Simulation summary

Within HSE06, a neutral Se interstitial in Nb3MoS7Se in R3m (36-atom cell, from the pure elements) (remark: doubtful: it includes the strain energy of another functional's geometry) is found to have an E_f of 2.21 eV. A neutral native P interstitial in Al₇P₄As₃ in P1 (calculated in a cell of 28 atoms) was studied in HSE06, where its calculated max. energy gap near EF equals 0.579 eV, its calculated energy separation between the highest filled and lowest empty states equals 0.579 eV, its net μ_spin per cell equals 1 μB and its largest on-site spin moment equals 0.163 μB. Within vdW-DF2, Cs₂MnCl₆(110) in Fm3̄m (thickness t = 14.3 Å) is found to have a calculated E_gap of 1.42 eV. A Cl substitutional on Ge in B20 RuGe (1 in every 16 substituted) was studied in SOGGA, where its calculated energy separation between the highest filled and lowest empty states equals 0.000 eV. Within r²SCAN, a neutral Si vacancy in Ti2SiGe3 in C222 (36-atom cell) is found to have a mean radial displacement of the defect's first coordination shell (positive outward) of -0.020 angstrom and a maximum atomic displacement in the host lattice of 0.135 angstrom. PrMn₂Ge₂(100) in I4/mmm (thickness t = 3.9 Å) was studied in PET-OMat-S (machine-learned potential), where its γ_surf equals 1.38 J/m^2. Within SevenNet-0+D3(BJ) (machine-learned potential), LuBiO₃(100) in Pnma (thickness t = 6.1 Å) is found to have a γ_surf of 1.10 J/m^2. Within PBEsol, Sc₂TiMnSi₂ in P4̄m2 is found to have a lattice constant a of 3.723 angstrom, a c-axis lattice parameter of 7.023 angstrom, a ρ_calc of 4.245 g/cm^3, a mean nearest-neighbor separation of 2.603 angstrom and a minimum interatomic distance of 2.538 angstrom.